## monoclinic TiVGe2Si2 (C2), (100) slab, film thickness 4.2 Å
DFT-r2SCAN results
remark: doubtful: it includes the strain energy of another functional's geometry
E_surf: 1.42 J m⁻²

## lacunar spinel GaNb4Se8, (001) slab, film thickness 5.2 Å
PET-OMat-S (machine-learned potential) results
E_surf: 0.26 J m⁻²

## rhombohedral MgAl4 (R-3m), (10-11) slab, film thickness 7.6 Å
PET-MAD-S 1.6 (machine-learned potential) results
E_surf: 0.92 J m⁻²

## rhombohedral PbSnO2 (R3m), (11-20) slab, film thickness 7.6 Å
DFT-PBE results
E_surf: -0.16 J m⁻²

## rhombohedral InBAs2 (R3m), (11-20) slab, film thickness 5.7 Å
DFT-PBEsol results
E_surf: 0.20 J m⁻²

## Heusler MnCo2Sb, (110) slab, film thickness 4.2 Å
r²SCAN+rVV10 results
remark: doubtful: it includes the strain energy of another functional's geometry
E_surf: 1.90 J m⁻²

## orthorhombic CoNiRu (Imm2), (010) slab, film thickness 7.1 Å
PET-OMat-S (machine-learned potential) results
E_surf: 2.61 J m⁻²

## monoclinic ordered In0.5Ga0.5N (Cm), (010) slab, film thickness 5.0 Å
r²SCAN+D3(BJ)-ATM results
remark: doubtful: it includes the strain energy of another functional's geometry
E_surf: 1.82 J m⁻²

## orthorhombic AgCuAu2Sn2 (Immm), (100) slab, film thickness 8.1 Å
PW91 results
remark: doubtful: it includes the strain energy of another functional's geometry
E_surf: 0.82 J m⁻²

## β-Si3N4, (0001) slab, film thickness 5.8 Å
DFT (LDA) results
remark: doubtful: it includes the strain energy of another functional's geometry
E_surf: 3.11 J m⁻²
observed: Si3N4 (phase not stated): mean surface energy = 1.8 J/m² (clean powder surface)

## η-AuSn4 (Ccce), (001) slab, film thickness 6.7 Å
DFT-PBE results
E_surf: 0.42 J m⁻²

## tetragonal BaFeCoAs2 (I-4m2), (100) slab, film thickness 7.8 Å
DFT-PBE results
remark: doubtful
E_surf: 1.06 J m⁻²